Computed values

Compound  Space group  System  Theory  Remark  Result
hexagonal GeRu3Si2Ti3  P-62m, no. 189  -  DFT-HSE06  -  computed VBM–CBM gap 0.00 eV
triclinic ordered HgSe0.5S0.5  P1, no. 1  -  DFT (LDA)  doubtful: it includes the strain energy of another functional's geometry  mixing enthalpy with respect to P3221 HgSe and P3221 HgS 6.653 meV atom⁻¹
orthorhombic B2Ir2Sr  Fddd, no. 70  -  DFT-PBEsol  -  room-temperature resistivity 34.3 μΩ-cm
rhombohedral AuBrO2Sr2  R-3m, no. 166  -  PBEsol+D3(BJ)  -  average electronic part of the relative permittivity 3.937; mean long-wavelength refractive index 1.984; n_e − n_o 0.003
cubic LaPt4Zn  F-43m, no. 216  -  DFT-r2SCAN  -  D(E) averaged from about 0.2 eV below to about 0.2 eV above E_F 0.337 states/eV per atom; Drude ħω_p (rms average over x, y and z) 3.979 eV; direction-averaged ρλ 18.19 10⁻¹⁶ Ω m²
SnTeSe  Pmn21  -  DFT-PBEsol  -  volume per atom 30.0 A^3/atom
half-Heusler lithium zinc arsenide  F-43m, no. 216  -1% strain applied along the [110] axis  SevenNet-l3i5 (machine-learned potential)  -  volume per atom 17.7 A^3/atom
orthorhombic MgS2Se2Zn3  Amm2, no. 38  -  DD-RSH-CAM  -  computed VBM–CBM gap 3.55 eV
AuYTe2  R3m  -  r²SCAN+rVV10  -  volume per atom 33.9 A^3/atom
Cd2PbS2Se  P1  -  PET-OMAD-S (machine-learned potential)  -  E_form -0.51 eV per atom
tetragonal HgMgTe4Zn2  P-4m2, no. 115  -  DFT-HSE06  -  E_form -0.63 eV per atom
rhombohedral Cd4MgSeTe4  R3m, no. 160  -  DFT-r2SCAN  -  volume per atom 33.6 A^3/atom
orthorhombic Ge3O4Zn  Pmm2, no. 25  -  DFT (LDA)  -  direction-averaged hole mass m_h (harmonic mean) 0.709 m_0
Co4HfNbSi4  Cmmm  on the lattice of Co4HfZrSi4  DFT-PBEsol  -  electron-phonon coupling parameter 0.236; average distance an electron travels between collisions at room temperature 7.766 nm
HfMo3  P4/mmm  -  OFR2  -  volume per atom 16.4 A^3/atom
rhombohedral Ba2IO6Tl  R-3, no. 148  -  DFT-PBEsol  without LO-TO splitting  highest phonon wavenumber at q = 0 (without LO–TO splitting) 617 cm⁻¹
hexagonal C2GaSnZr4  P-6m2, no. 187  -  MS-B86bl  -  E_form -0.86 eV per atom
rhombohedral Mg2Pb3S5  R-3m, no. 166  -  DFT-HSE06  doubtful: it includes the strain energy of another functional's geometry  E_form -0.91 eV per atom
rhombohedral LaPd2Si  R-3m, no. 166  -  PET-OMAD-S (machine-learned potential)  -  E_form -0.87 eV per atom
tetragonal AuPd2Pt  P4/mmm, no. 123  -  DFT-HSE06  without LO-TO splitting  highest phonon wavenumber at q = 0 (without LO–TO splitting) 202 cm⁻¹
tetragonal K2SnSrTe4  I-42m, no. 121  +1.5% strain applied along the [100] axis  DFT-PBEsol  -  volume per atom 35.3 A^3/atom
Na2AcYS4  P2/m  -  r²SCAN+SOC  -  E_form -2.12 eV per atom
tetragonal Ag2AuZn  P4/mmm, no. 123  constrained to the AuCu2Zn lattice  HISS  -  computed VBM–CBM gap 0.00 eV
monoclinic ScSrTe4Y  P2/m, no. 10  (001)-plane biaxial strain: +1.6%  PET-OMAD-S (machine-learned potential)  -  volume per atom 35.1 A^3/atom
Ba2AgO2Cl  R-3m  -  PET-MAD-S 1.6 (machine-learned potential)  -  volume per atom 26.1 A^3/atom
hexagonal GaSSeTl  P6_3mc, no. 186  -  rVV10  -  stiffness matrix element C44 8.11 GPa; Voigt-Reuss-Hill Poisson ratio ν_VRH 0.297
TaMo  Amm2  -  SevenNet-0 (machine-learned potential)  -  volume per atom 17.0 A^3/atom
tetragonal Al2BaGa2  I4/mmm, no. 139  -  rev-vdW-DF2  -  E_form -0.43 eV per atom
TiPtAl2  P4/mmm  on the lattice of TiCuAl2  r²SCAN+SOC  -  D(E) averaged from about 0.2 eV below to about 0.2 eV above E_F 0.468 states/eV per atom
1T-manganese diselenide  -  (0001)-plane biaxial strain: +0.75%  r²SCAN+rVV10  -  minimum optical phonon frequency ω_min at the Γ point (imaginary modes negative) 138.9 cm⁻¹
orthorhombic MoNbTi  Imma, no. 74  -  r²SCAN+SOC  -  volume per atom 17.7 A^3/atom
rhombohedral F6TaTl  R-3, no. 148  -  DFT-r2SCAN  doubtful  direction-averaged hole mass m_h (harmonic mean) 1.020 m_0